Calculated properties

When the NbSe$_{2}$–single-layer PtS$_{2}$ interface is calculated with r2SCAN+rVV10, the work of adhesion W$_{adh}$ for rigid separation is 0.331 J/m^2, the equilibrium interlayer distance d$_{eq}$ is 3.05 angstrom, the contact work function is 5.80 eV and the vacuum level shift on adding the 2D layer is -0.0845 eV.
We ran r2SCAN+rVV10 on monolayer WS2 on As(0001) and found that its work of adhesion W$_{adh}$ for rigid separation is 0.264 J/m^2, its equilibrium interlayer distance d$_{eq}$ is 3.40 angstrom, its contact work function is 4.53 eV and its vacuum level shift on adding the 2D layer is -0.0858 eV.
We ran r2SCAN+rVV10 with HSE06 band edges on a Pmc2$_{1}$ ScAlN$_{2}$ (100) [wurtzite (11-20)]/P$\bar{3}$m1 SrMg$_{2}$Bi$_{2}$ (10$\bar{1}$1) heterostructure and found that its VBO (ScAlN$_{2}$ relative to SrMg$_{2}$Bi$_{2}$) is -1.44 eV and its CBO (ScAlN$_{2}$ relative to SrMg$_{2}$Bi$_{2}$) is 2.21 eV.
When a P$\bar{1}$ CaGe$_{2}$O$_{5}$ (010)/R$\bar{3}$c Al$_{2}$O$_{3}$ (01$\bar{1}$2) heterostructure, lattice match 2 is calculated with r2SCAN+rVV10 with HSE06 band edges, the VBO (CaGe$_{2}$O$_{5}$ relative to Al$_{2}$O$_{3}$) is -0.712 eV and the CBO (CaGe$_{2}$O$_{5}$ relative to Al$_{2}$O$_{3}$) is -4.24 eV.
We ran r2SCAN+rVV10 with HSE06 band edges on a P4$_{2}$/mnm GeO$_{2}$ (100)/Ia$\bar{3}$ Lu$_{2}$O$_{3}$ (110) heterostructure and found that its VBO (GeO$_{2}$ relative to Lu$_{2}$O$_{3}$) is -1.27 eV and its CBO (GeO$_{2}$ relative to Lu$_{2}$O$_{3}$) is -3.23 eV.
When the a-Al$_{0.5}$Y$_{0.5}$O$_{1.29}$N$_{0.14}$/4H-SiC insulator-semiconductor interface is calculated with r2SCAN with hybrid band edges (remark: a learned potential made the glass; this method failed a lab check: barrier for electrons), the CBO (Al$_{0.5}$Y$_{0.5}$O$_{1.29}$N$_{0.14}$ relative to 4H-SiC) is 0.550 eV.
When P6/mmm ThNi2(0001) on R-3c AlF3(01-12) is calculated with r2SCAN+rVV10 (remark: this method failed a lab check: work of separation), the work of separation W$_{sep}$ is 1.06 J/m^2.
When P4/nmm ThOS(001) on Pm-3m SrTiO3(100), fit 2 is calculated with r2SCAN+rVV10 with HSE06 band edges, the VBO (ThOS relative to SrTiO$_{3}$) is 0.962 eV and the CBO (ThOS relative to SrTiO$_{3}$) is -0.526 eV.